Calculated properties

B3LYP-D4/C-PCM run on TS3 for NH3-assisted Si–N hydrolysis of SiF3-N(SiH3)2 (Si3N4 cluster model) in water, 3 further explicit waters, etchant at 1 mol/L, associative path; at this point: H transfer finished: Si–N(leaving group) distance = 1.919 Å, magnitude of the imaginary frequency ν‡ = 1032 cm⁻¹
B3LYP-D4/C-PCM run on transition state 1 of the SiF3-N(SiH3)2 + H2PO4⁻ reaction in water (Si-N cleavage, silicon nitride cluster model), 3 further explicit waters, etchant at 1 mol/L, associative path; at this point: Si-O forms finished: Si–N(leaving group) distance = 1.692 Å, magnitude of the imaginary frequency ν‡ = 80 cm⁻¹, d(Si–O) of the forming bond = 2.286 Å, attack angle relative to the bond to the leaving group = 85 deg
B3LYP-D4/C-PCM run on the seventh intermediate in the aqueous cleavage of the Si-N bond of Si(NH2)2F-NHSiH3 (a cluster model of silicon nitride) by NH2OH (by its O), 3 further explicit waters, etchant at 1 mol/L, associative path; at this point: adduct finished: Si–N(leaving group) distance = 2.039 Å
B3LYP-D4/C-PCM run on third intermediate in the aqueous cleavage of the Si-N bond of Si(NH2)2(OH)-NHSiH3 (a cluster model of silicon nitride) by water (helped by H2SO4), 3 further explicit waters, etchant at 1 mol/L, its parts already together, associative path; at this point: adduct finished: Si–N(leaving group) distance = 1.843 Å
B3LYP-D4/C-PCM run on first intermediate in the aqueous cleavage of the Si-N bond of Si(NH2)3-N(SiH3)2 (a cluster model of silicon nitride) by acetic acid, 3 further explicit waters, etchant at 1 mol/L, associative path; at this point: adduct finished: Si–N(leaving group) distance = 1.762 Å, Si-O bond length (entering group) = 1.833 Å, entering group–reaction centre–leaving group bond angle = 93 deg
ωB97X-D3(BJ) run on the transition state of the gas-phase reaction Ru(cyclo[CHCHCHCHN])(EtCp) + Si(OH)(OSiH3)3 → Ru(EtCp)(OH) + Si(OSiH3)3(cyclo[NCHCHCHCH]), singlet path; second reactant: a molecular model of a lone silanol; surface modeled: silica finished: bond-forming Si···N distance = 1.94 Å, MBO of the forming Si–N bond = 0.78
B3LYP-D4/C-PCM run on the first intermediate in the aqueous cleavage of the Si-N bond of Si(OSiH3)3-NHSiH3 (a cluster model of silicon oxynitride) by water, 3 further explicit waters, in pure water, associative path; at this point: adduct finished: Si–N(leaving group) distance = 1.735 Å
ωB97X-D3(BJ) run on the gas-phase ligand exchange SiCl4 + Al(N(CH3)2)3 → SiCl3N(CH3)2 + Al(N(CH3)2)2Cl finished: length of the newly formed Si–N bond in the first product = 1.68 Å, BO_Mayer(Si–N) of the new bond in product 1 = 1.27, charge on Si in the first product from Hirshfeld population analysis = 0.38 e, interatomic distance R(Al-Cl) of the newly created bond in the second product = 2.10 Å, Mayer bond order of the new Al-Cl bond in the second product = 1.13, Hirshfeld partial charge q(Al) in the second product = 0.57 e
B3LYP-D4/C-PCM run on the first intermediate in the aqueous cleavage of the Si-N bond of Si(OSiH3)2(OH)-NHSiH3 (a cluster model of silicon oxynitride) by water (helped by H3PO4), 3 further explicit waters, etchant at 1 mol/L, associative path; at this point: adduct finished: Si–N(leaving group) distance = 1.975 Å
B3LYP-D4/C-PCM run on TS3 for H3PO4-assisted Si–N hydrolysis of Si(NHSiH3)2(OH)-NHSiH3 (Si3N4 cluster model) in water, 3 further explicit waters, etchant at 1 mol/L, associative path; at this point: Si-O forms finished: Si–N(leaving group) distance = 1.877 Å, magnitude of the imaginary frequency ν‡ = 59 cm⁻¹, d(Si–O) of the forming bond = 2.853 Å, attack angle relative to the bond to the leaving group = 164 deg
B3LYP-D4/C-PCM run on the first transition state in the aqueous cleavage of the Si-N bond of Si(NH2)2F-N(SiH3)2 (a cluster model of silicon nitride) by water (helped by H3PO4), 3 further explicit waters, etchant at 1 mol/L, associative path; at this point: Si-O forms finished: Si–N(leaving group) distance = 1.695 Å, magnitude of the imaginary frequency ν‡ = 44 cm⁻¹, d(Si–O) of the forming bond = 3.214 Å, attack angle relative to the bond to the leaving group = 78 deg
B3LYP-D4/C-PCM run on fifth intermediate in the aqueous cleavage of the Si-N bond of Si(NH2)2F-NHSiH3 (a cluster model of silicon nitride) by F⁻, 6 further explicit waters, etchant at 1 mol/L, associative path; at this point: adduct finished: Si–N(leaving group) distance = 1.830 Å, Si-O bond length (entering group) = 1.722 Å, entering group–reaction centre–leaving group bond angle = 94 deg
ωB97X-D3(BJ) run on transition state of the gas-phase reaction Si(CH3)3(NHSi(CH3)3) + cyclo[CH2SiH2CH2SiH2] → Si(CH3)3(CH2SiH2CH2SiH2NHSi(CH3)3), singlet path; second reactant: a molecular model of a carbosilane ring of two Si; surface modeled: a low-k organosilicate finished: bond-breaking Si···N distance = 1.87 Å, Mayer bond order (MBO) of the Si–N bond being broken = 0.73, bond-breaking Si···C distance = 2.54 Å, Mayer bond order (MBO) of the Si–C bond being broken = 0.33, bond-forming Si···C distance = 2.57 Å, MBO of the forming Si–C bond = 0.39
ωB97X-D3(BJ) run on the gas-phase reaction Si(CH3)2(N(CH3)2)2 + Si(NH2)(OSiH3)3 → Si(CH3)2(N(CH3)2)(NHSi(OSiH3)3) + HN(CH3)2, second reactant: a molecular model of an amino group on oxide; surface modeled: silicon oxynitride finished: bond length r(Si–N) (reactant 1, reacting bond) = 1.73 Å, Si–N Mayer bond order in the first reactant (reacting bond) = 1.09, Si Hirshfeld charge (first reactant) = 0.43 e, length of the reacting H–N bond in the second reactant = 1.01 Å, Mayer bond index for the H-N bond that reacts in the second reactant = 0.93
B3LYP-D4/C-PCM run on fifth intermediate in the aqueous cleavage of the Si-N bond of Si(NH2)3-NHSiH3 (a cluster model of silicon nitride) by two HF, 3 further explicit waters, etchant at 1 mol/L, its parts already together, associative path; at this point: adduct finished: Si–N(leaving group) distance = 1.978 Å
B3LYP-D4/C-PCM run on the first intermediate in the aqueous cleavage of the Si-N bond of Si(NH2)3-N(CH3)2 (a cluster model of SiCN) by acid hydrolysis with H3O⁺, 3 further explicit waters, etchant at 1 mol/L, associative path; at this point: adduct finished: Si–N(leaving group) distance = 2.002 Å, Si-O bond length (entering group) = 1.966 Å, entering group–reaction centre–leaving group bond angle = 178 deg
B3LYP-D4/C-PCM run on first intermediate in the aqueous cleavage of the Si-N bond of Si(NH2)2F-NHSiH3 (a cluster model of silicon nitride) by water (helped by F⁻), 3 further explicit waters, etchant at 1 mol/L, associative path; at this point: adduct finished: Si–N(leaving group) distance = 1.746 Å, Si-O bond length (entering group) = 1.822 Å, entering group–reaction centre–leaving group bond angle = 91 deg
ωB97X-D3(BJ) run on reactant complex of the gas-phase reaction Si(CH3)3(NHSi(CH3)3) + HOSiH2OSiH2OH → Si(CH3)3(OSiH2OSiH2OH) + Si(CH3)3(NH2), singlet; path: proton relay through the neighboring OH; second reactant: a molecular model of a pair of neighbouring silanols; surface modeled: silica finished: r(Si–N) of the scissile bond = 1.75 Å, silicon-nitrogen bond order from Mayer analysis for the bond that the reaction breaks = 0.99, H-O distance (shorter bond that the reaction breaks) = 0.96 Å, H-O Mayer bond order (shorter bond that the reaction breaks) = 0.91, H-O distance (longer bond that the reaction breaks) = 0.99 Å, H-O Mayer bond order (longer bond that the reaction breaks) = 0.85
B3LYP-D4/C-PCM run on first intermediate in the aqueous cleavage of the Si-N bond of Si(NH2)F2-NHSiH3 (a cluster model of silicon nitride) by F⁻, 3 further explicit waters, etchant at 1 mol/L, associative path; at this point: adduct finished: Si–N(leaving group) distance = 1.725 Å, Si-O bond length (entering group) = 1.862 Å, entering group–reaction centre–leaving group bond angle = 89 deg
B3LYP-D4/C-PCM run on seventh intermediate in the aqueous cleavage of the Si-N bond of Si(OSiH3)(NH2)2-NHSiH3 (a cluster model of silicon oxynitride) by water (helped by H3PO4), 3 further explicit waters, etchant at 1 mol/L, associative path; at this point: adduct finished: Si–N(leaving group) distance = 1.975 Å
B3LYP-D4/C-PCM run on third intermediate in the aqueous cleavage of the Si-N bond of Si(OH)3-NHSiH3 (a cluster model of silicon nitride) by water (helped by NH3), 3 further explicit waters, etchant at 1 mol/L, associative path; at this point: adduct finished: Si–N(leaving group) distance = 2.046 Å
B3LYP-D4/C-PCM run on second transition state of H2SO4-aided water attack on the silicon nitride model cluster Si(OH)3-N(SiH3)2 in aqueous solution (Si–N cleavage pathway), 3 further explicit waters, etchant at 1 mol/L, its parts already together, associative path; at this point: H transfer finished: Si–N(leaving group) distance = 2.002 Å, magnitude of the imaginary frequency ν‡ = 700 cm⁻¹
B3LYP-D4/C-PCM run on first transition state for Si-N bond cleavage in the silicon nitride cluster model Si(OH)2F-NHSiH3 by H3PO4 in water, 3 further explicit waters, etchant at 1 mol/L, associative path; at this point: Si-O forms finished: Si–N(leaving group) distance = 1.705 Å, magnitude of the imaginary frequency ν‡ = 117 cm⁻¹, d(Si–O) of the forming bond = 2.276 Å, attack angle relative to the bond to the leaving group = 81 deg
B3LYP-D4/C-PCM run on the sixth transition state in the aqueous cleavage of the Si-N bond of Si(NH2)3-N(CH3)SiH3 (a cluster model of SiCN) by HF with H3O⁺, 3 further explicit waters, etchant at 1 mol/L, its parts already together, associative path; at this point: Si-N breaks finished: Si–N(leaving group) distance = 2.758 Å, magnitude of the imaginary frequency ν‡ = 80 cm⁻¹